Simulation summary

PhNH2 on bare GaSb(110) (coverage 0.63 × 10¹⁴ cm⁻², molecular state) was studied in rev-vdW-DF2//r²SCAN+rVV10 (remark: the same calculation in r2SCAN+rVV10 missed its lab check), where its adsorption energy E_ads (negative = exothermic) equals -1.04 eV.
Within RPBE//r²SCAN+rVV10, the etch reaction AgCl(s) + PMe3(g) → AgCl(PMe3)(g) of periodic bulk crystal of AgCl in Fm-3m (remark: only r2SCAN+rVV10 has a lab check's verdict) is found to have a ΔE_overall per atom removed of -0.60 eV.
The H–O complex (H_i–O_N) in cubic boron nitride (charge 0, C3v symmetry, local vibrational mode: the highest of 2, mainly a stretch of B-H) was studied in PBEsol at r²SCAN's lattice, where its harmonic frequency ω equals 2925 1/cm.
Within r²SCAN-D4//ωB97X-D3(BJ), the gas-phase ligand exchange Co(EtCp)2 + AlH3 → CoH(EtCp) + AlH2(EtCp) (remark: not checked against measurements) is found to have a relative enthalpy of the transition state at 298 K, quartet path, step 1/2, versus separated reactants of 21.5 kJ/mol.